Relaxed structures from a DFT study of Be on Ga's site next to a vacancy of As in GaAs (F-43m)

They can include metastable forms, forms that only their symmetry keeps from distorting, and reference structures, such as a clean host or a free molecule. Many lattices were held, and may come from another functional. Learned potentials proposed many of the starting structures, and made any amorphous part.

A supercell with the defect (31 As, 1 Be and 31 Ga atoms), relaxed in r2SCAN:
63
Lattice="0 0 -11.3358 11.3362 0 0 0 -11.3362 0" pbc="T T T"
Ga 0.01 -11.294 -11.313
Ga 2.767 -8.513 -11.275
Ga 0.009 -5.687 -11.313
Ga 2.828 -2.828 -11.323
As 7.051 -9.88 -9.953
As 4.233 -7.088 -9.917
As 9.909 -7.099 -9.885
As 1.409 -4.242 -9.894
As 7.063 -4.231 -9.941
As 4.219 -1.39 -9.899
As 9.957 -1.434 -9.912
As 1.272 -9.872 -9.768
Ga 8.314 -0.154 -8.689
Ga 2.768 -11.323 -8.462
Ga 5.649 -8.48 -8.481
Ga 2.801 -5.694 -8.492
Ga 8.471 -5.65 -8.533
Ga 5.636 -2.836 -8.516
Ga 0.017 -2.832 -8.422
Ga 11.002 -8.567 -8.204
As 4.244 -9.922 -7.083
As 1.366 -7.118 -7.063
As 7.119 -7.098 -7.095
As 4.247 -4.273 -7.071
As 9.927 -4.287 -7.077
As 1.367 -1.367 -6.995
As 7.092 -1.435 -7.047
Ga 8.801 -8.567 -6.003
Ga 5.691 -11.294 -5.658
Ga 2.801 -8.538 -5.659
Ga 5.691 -5.687 -5.658
Ga 2.852 -2.813 -5.666
Ga 8.582 -2.833 -5.651
Ga 0.044 -5.649 -5.624
Be 0.318 -0.318 -5.35
As 7.236 -9.871 -4.397
As 1.358 -9.995 -4.31
As 4.249 -7.109 -4.259
As 9.941 -7.118 -4.302
As 7.109 -4.242 -4.258
As 10.008 -1.367 -4.301
As 1.45 -4.225 -4.218
As 4.277 -1.392 -4.245
Ga 8.542 -11.323 -2.9
Ga 0.01 -8.538 -2.868
Ga 5.729 -8.514 -2.902
Ga 8.512 -5.694 -2.867
Ga 2.826 -11.314 -2.842
Ga 2.846 -5.682 -2.822
Ga 0.001 -2.813 -2.816
Ga 5.681 -2.828 -2.84
As 4.24 -9.893 -1.428
As 9.922 -9.922 -1.425
As 1.409 -7.109 -1.419
As 7.087 -7.088 -1.436
As 9.933 -4.273 -1.421
As 4.251 -4.238 -1.417
As 1.423 -1.392 -1.391
As 7.105 -1.39 -1.449
Ga 8.523 -8.481 -0.019
Ga 5.652 -5.673 -0.016
Ga 8.489 -2.836 -0.032
Ga 5.635 -0.011 -0.033

A supercell with the defect (31 As, 1 Be and 31 Ga atoms), relaxed in HSE06:
63
Lattice="0 0 -11.3358 11.3362 0 0 0 -11.3362 0" pbc="T T T"
Ga 0.013 -11.293 -11.31
Ga 2.762 -8.514 -11.273
Ga 0.007 -5.686 -11.313
Ga 2.83 -2.83 -11.323
As 7.049 -9.874 -9.956
As 4.232 -7.088 -9.918
As 9.909 -7.098 -9.885
As 1.408 -4.24 -9.895
As 7.062 -4.227 -9.941
As 4.218 -1.388 -9.899
As 9.961 -1.437 -9.912
As 1.266 -9.867 -9.76
Ga 8.305 -0.164 -8.7
Ga 2.767 -11.323 -8.46
Ga 5.649 -8.479 -8.478
Ga 2.797 -5.696 -8.492
Ga 8.469 -5.651 -8.535
Ga 5.635 -2.835 -8.513
Ga 0.018 -2.833 -8.416
Ga 10.992 -8.566 -8.193
As 4.245 -9.923 -7.083
As 1.364 -7.12 -7.062
As 7.12 -7.098 -7.095
As 4.243 -4.273 -7.072
As 9.926 -4.29 -7.078
As 1.366 -1.365 -6.991
As 7.093 -1.437 -7.043
Ga 8.812 -8.566 -6.012
Ga 5.694 -11.293 -5.655
Ga 2.8 -8.541 -5.66
Ga 5.691 -5.686 -5.661
Ga 2.852 -2.813 -5.665
Ga 8.588 -2.834 -5.65
Ga 0.045 -5.65 -5.623
Be 0.321 -0.319 -5.347
As 7.244 -9.867 -4.402
As 1.359 -10 -4.31
As 4.248 -7.108 -4.262
As 9.942 -7.12 -4.304
As 7.109 -4.24 -4.26
As 10.013 -1.365 -4.302
As 1.45 -4.224 -4.218
As 4.279 -1.392 -4.245
Ga 8.543 -11.323 -2.901
Ga 0.009 -8.541 -2.869
Ga 5.731 -8.514 -2.906
Ga 8.511 -5.696 -2.87
Ga 2.828 -11.317 -2.84
Ga 2.846 -5.683 -2.822
Ga 0.003 -2.813 -2.816
Ga 5.681 -2.83 -2.838
As 4.238 -9.889 -1.43
As 9.922 -9.923 -1.425
As 1.406 -7.108 -1.42
As 7.086 -7.088 -1.436
As 9.932 -4.273 -1.425
As 4.251 -4.241 -1.417
As 1.424 -1.393 -1.39
As 7.105 -1.388 -1.45
Ga 8.527 -8.48 -0.02
Ga 5.655 -5.674 -0.014
Ga 8.491 -2.835 -0.033
Ga 5.633 -0.007 -0.035

A supercell with the defect (31 As, 1 Be and 31 Ga atoms), relaxed in PBEsol:
63
Lattice="0 0 -11.3358 11.3362 0 0 0 -11.3362 0" pbc="T T T"
Ga 0.014 -11.297 -11.309
Ga 2.766 -8.511 -11.276
Ga 0.01 -5.684 -11.316
Ga 2.831 -2.832 -11.326
As 7.048 -9.877 -9.955
As 4.233 -7.088 -9.917
As 9.914 -7.1 -9.888
As 1.408 -4.239 -9.895
As 7.065 -4.228 -9.939
As 4.219 -1.39 -9.901
As 9.959 -1.431 -9.905
As 1.27 -9.867 -9.766
Ga 8.34 -0.118 -8.665
Ga 2.768 -11.326 -8.464
Ga 5.649 -8.483 -8.479
Ga 2.799 -5.694 -8.495
Ga 8.47 -5.656 -8.534
Ga 5.641 -2.829 -8.514
Ga 0.015 -2.833 -8.418
Ga 10.998 -8.575 -8.208
As 4.244 -9.929 -7.083
As 1.362 -7.122 -7.067
As 7.117 -7.1 -7.09
As 4.245 -4.271 -7.072
As 9.927 -4.295 -7.077
As 1.366 -1.367 -6.995
As 7.099 -1.431 -7.045
Ga 8.796 -8.575 -6.006
Ga 5.695 -11.297 -5.654
Ga 2.8 -8.543 -5.663
Ga 5.688 -5.684 -5.658
Ga 2.852 -2.811 -5.667
Ga 8.586 -2.833 -5.653
Ga 0.046 -5.651 -5.622
Be 0.32 -0.321 -5.348
As 7.239 -9.867 -4.397
As 1.355 -9.996 -4.313
As 4.245 -7.111 -4.263
As 9.937 -7.122 -4.306
As 7.108 -4.239 -4.26
As 10.009 -1.367 -4.303
As 1.45 -4.222 -4.218
As 4.277 -1.392 -4.243
Ga 8.54 -11.327 -2.899
Ga 0.005 -8.543 -2.868
Ga 5.728 -8.511 -2.903
Ga 8.509 -5.694 -2.869
Ga 2.825 -11.314 -2.843
Ga 2.843 -5.685 -2.825
Ga 0.001 -2.811 -2.816
Ga 5.678 -2.832 -2.837
As 4.237 -9.889 -1.431
As 9.921 -9.929 -1.424
As 1.405 -7.111 -1.423
As 7.087 -7.088 -1.435
As 9.932 -4.271 -1.423
As 4.251 -4.248 -1.418
As 1.425 -1.392 -1.392
As 7.103 -1.39 -1.449
Ga 8.525 -8.483 -0.019
Ga 5.657 -5.674 -0.011
Ga 8.49 -2.829 -0.027
Ga 5.634 -0.008 -0.034

A supercell with the defect (31 As, 1 Be and 31 Ga atoms), relaxed in RPBE:
63
Lattice="0 0 -11.3358 11.3362 0 0 0 -11.3362 0" pbc="T T T"
Ga 0.018 -11.297 -11.306
Ga 2.76 -8.513 -11.271
Ga 0.012 -5.689 -11.311
Ga 2.833 -2.828 -11.33
As 7.059 -9.87 -9.946
As 4.232 -7.088 -9.917
As 9.928 -7.117 -9.871
As 1.406 -4.232 -9.897
As 7.067 -4.226 -9.936
As 4.219 -1.386 -9.899
As 9.959 -1.416 -9.892
As 1.261 -9.864 -9.752
Ga 8.396 -0.05 -8.608
Ga 2.766 -11.325 -8.462
Ga 5.654 -8.475 -8.475
Ga 2.788 -5.698 -8.5
Ga 8.469 -5.665 -8.536
Ga 5.647 -2.821 -8.51
Ga 0.01 -2.83 -8.416
Ga 10.954 -8.635 -8.171
As 4.251 -9.931 -7.085
As 1.344 -7.141 -7.081
As 7.133 -7.114 -7.075
As 4.245 -4.275 -7.075
As 9.927 -4.301 -7.079
As 1.351 -1.353 -6.99
As 7.112 -1.416 -7.044
Ga 8.833 -8.634 -6.05
Ga 2.796 -8.544 -5.674
Ga 5.692 -5.688 -5.655
Ga 2.846 -2.808 -5.673
Ga 8.589 -2.83 -5.659
Ga 5.698 -11.298 -5.649
Ga 0.046 -5.662 -5.622
Be 0.305 -0.307 -5.363
As 7.252 -9.864 -4.407
As 1.334 -9.995 -4.335
As 4.242 -7.115 -4.266
As 9.923 -7.14 -4.324
As 7.108 -4.231 -4.262
As 10.014 -1.353 -4.317
As 1.448 -4.225 -4.219
As 4.273 -1.391 -4.244
Ga 2.812 -11.306 -2.855
Ga 8.542 -11.324 -2.902
Ga 5.732 -8.513 -2.908
Ga 11.332 -8.542 -2.874
Ga 8.503 -5.699 -2.879
Ga 2.842 -5.687 -2.826
Ga 5.675 -2.828 -2.835
Ga 11.33 -2.809 -2.821
As 4.235 -9.89 -1.432
As 9.921 -9.93 -1.42
As 1.402 -7.115 -1.426
As 7.086 -7.088 -1.435
As 9.928 -4.276 -1.422
As 4.25 -4.248 -1.419
As 1.423 -1.391 -1.395
As 7.106 -1.386 -1.449
Ga 8.529 -8.476 -0.016
Ga 5.657 -5.671 -0.011
Ga 8.493 -2.82 -0.021
Ga 5.64 -0.005 -0.028
